First-principles data

Q: What does DFT-LDA give for the (001) surface of Fe2Ir5Ni2 (C2/m) (11.1 Å film) (remark: not the ground state)?
A: The electron work function is 4.9 eV.

Task: estimate the HSEsol result for an ultrathin sheet of Hf₂Ti₂VSe₁₀ (#12) (layer number N = 1).
Answer: largest local magnetic moment (spin contribution) 1.724 Bohr magnetons

Q: What does r²SCAN give for Ag_{Zn} in CaScZn₄ (#216) (substituted fraction x = 1/16)?
A: The cell parameter a is 7.563 Å, the mean dopant-site bond length (CN = 6) is 2.711 Å and the volume change per atom is 0.890 %.

Task: estimate the GGA-PBEsol result for Fe substituting for Ni (5-fold site) in Y2CoNi3As4 (C222) (1 in 9) (remark: doubtful: it relaxed to a cell whose proportions differ from the given one's by over 8%).
Answer: substitutional energy 0.4 eV

Q: What does HSE give for Cl_{Se} in KAcSeTe (#160) (substituted fraction x = 1/7)?
A: The calculated widest gap in the density of states around EF is 2.424 eV, the net μ_spin per cell is 1 Bohr magnetons and the largest local magnetic moment (spin contribution) is 0.065 Bohr magnetons.

Q: What does PET-OMAD-S (machine-learned potential) give for the (101) KRh₂P₂ surface (#139) (7.4 Å thick film)?
A: The surface energy σ is 1.0 J/m².

Q: What does GGA-PBEsol give for cesium tin fluoride (CsSnF₃) (#62) (remark: doubtful: this method may have relaxed the cell to another structure than the given one)?
A: The mh* (harmonic average over directions) is 1.670 m_e, the GH is 7.64 GPa and the Young's modulus (Voigt–Reuss–Hill average) is 19.60 GPa.

Q: What does r²SCAN give for the (101̄0) Al₂C surface (#194) (13.5 Å thick film)?
A: The avg. NN distance rNN is 2.043 Å, the separation of the film's two opposite outermost atomic planes is 12.27 Å and the min. internuclear distance is 1.966 Å.